We ran BLYP on Y3Ir2Cu (P4/mmm) (remark: doubtful) and found that its DOS near E_F (about ±0.2 eV) is 0.641 states/eV per atom.

We ran r2SCAN+rVV10 on Ta2VFeCo2 (C2/m) and found that its DOS near E_F (about ±0.2 eV) is 1.098 states/eV per atom.

When SrCa₂Zn₃ (P4/mmm) is calculated with HSE06, the DOS near E_F (about ±0.2 eV) is 0.655 states/eV per atom.

We ran HSE06 on Mg₂AuIn (P4/mmm) and found that its DOS near E_F (about ±0.2 eV) is 0.287 states/eV per atom and its mean magnitude of the group velocity on the Fermi surface is 13.00 10⁵ m/s.

We ran PBEsol+SOC on WPt (Amm2) and found that its DOS near E_F (about ±0.2 eV) is 0.579 states/eV per atom.

When V₂Ni (Fmmm) (under biaxial strain of +1% in the (010) plane) is calculated with r²SCAN, the DOS near E_F (about ±0.2 eV) is 0.984 states/eV per atom, the mean magnitude of the group velocity on the Fermi surface is 3.417 10⁵ m/s, the total energy per atom referenced to zero strain is 2.107 meV/atom and the ⟨σ_∥⟩ (tension positive) is 2.547 GPa.

We ran r2SCAN+D3(BJ)-ATM on TaNbCu₃Al₃ (P4mm) (under biaxial strain of +1.5% in the (001) plane) and found that its DOS near E_F (about ±0.2 eV) is 0.500 states/eV per atom, its total energy per atom referenced to zero strain is 4.183 meV/atom and its ⟨σ_∥⟩ (tension positive) is 3.071 GPa.

When Ti2SiC (P4/mmm) (-0.5% uniaxial strain along [100]) is calculated with r²SCAN, the DOS near E_F (about ±0.2 eV) is 0.159 states/eV per atom, the mean magnitude of the group velocity on the Fermi surface is 4.025 10⁵ m/s, the total energy per atom referenced to zero strain is 0.260 meV/atom and the applied uniaxial stress (σ > 0 for tension) is -1.216 GPa.

When HfNbCr4 (F-43m) (+3% biaxial strain in the (110) plane, other dimensions held) is calculated with HSE06, the DOS near E_F (about ±0.2 eV) is 0.416 states/eV per atom, the total energy per atom referenced to zero strain is 38.82 meV/atom and the ⟨σ_∥⟩ (tension positive) is 13.79 GPa.

We ran AM05 on Cu₂Ni (Cmcm) (using the Cu₂Al cell parameters) and found that its DOS near E_F (about ±0.2 eV) is 0.572 states/eV per atom.

When NiTe₂ (Pnnm) is calculated with WC, the DOS near E_F (about ±0.2 eV) is 0.580 states/eV per atom.

We ran r2SCAN-L on W₂Ag (Fmmm) and found that its DOS near E_F (about ±0.2 eV) is 0.709 states/eV per atom and its mean magnitude of the group velocity on the Fermi surface is 5.007 10⁵ m/s.

When ordered Hf₀.₇₅Ti₀.₂₅C (Pm-3m) is calculated with LDA (VWN), the DOS near E_F (about ±0.2 eV) is 0.139 states/eV per atom.

We ran HSE06 on VNi6Bi (P4/mmm) and found that its DOS near E_F (about ±0.2 eV) is 0.524 states/eV per atom.

When Ca₂RuIrGaSi (Pmm2) (shear strain of +2.25% between the [010] and [100] directions) is calculated with mBEEF, the DOS near E_F (about ±0.2 eV) is 0.266 states/eV per atom and the shearing stress is 1.554 GPa.

We ran PBEsol on NbNi₂ (Immm) and found that its DOS near E_F (about ±0.2 eV) is 0.730 states/eV per atom, its mean magnitude of the group velocity on the Fermi surface is 3.954 10⁵ m/s, its G_VRH is 68.18 GPa, its Hill Young's modulus E_H is 185.4 GPa, its orientationally averaged unscreened plasma frequency is 5.246 eV and its (ρλ)_avg over directions is 8.239 10⁻¹⁶ Ω m².

We ran LDA on NiSnO₂ (P6₃/mmc) (remark: not the ground state) and found that its DOS near E_F (about ±0.2 eV) is 0.588 states/eV per atom, its spin polarization P close to the Fermi level is 41.94 % and its maximum site-projected spin moment is 0.776 μ_B.

We ran vdW-DF3-opt1 on Ti2NbRh3 (P4/mmm) and found that its DOS near E_F (about ±0.2 eV) is 1.001 states/eV per atom.

We ran SCAN+rVV10 on ZrMoS3Te (P3m1) (at 4 GPa) (remark: doubtful: a missing or small moment may come from starting with too little spin, or none) and found that its DOS near E_F (about ±0.2 eV) is 0.693 states/eV per atom and its maximum site-projected spin moment is 0.000 μ_B.

When Ti₅VC₃ (P31m) is calculated with r²SCAN, the DOS near E_F (about ±0.2 eV) is 0.955 states/eV per atom.

When NbVW (P-3m1) (shear strain of +1.8% between the [0001] and [1-100] directions) is calculated with HSE06, the DOS near E_F (about ±0.2 eV) is 0.840 states/eV per atom, the total energy per atom referenced to zero strain is 0.818 meV/atom and the shearing stress is 0.671 GPa.

We ran AM05 on HfRuFe₄ (F-43m) and found that its DOS near E_F (about ±0.2 eV) is 1.065 states/eV per atom, its spin polarization P close to the Fermi level is -22.91 % and its maximum site-projected spin moment is 2.276 μ_B.

We ran WC on WRu₂Zn (Fm-3m) (pressure: 5 GPa) and found that its DOS near E_F (about ±0.2 eV) is 0.155 states/eV per atom and its mean magnitude of the group velocity on the Fermi surface is 5.232 10⁵ m/s.

When Ba₂IrNiO₆ (Fm-3m) is calculated with PBEsol (remark: doubtful), the DOS near E_F (about ±0.2 eV) is 0.333 states/eV per atom and the maximum site-projected spin moment is 1.677 μ_B.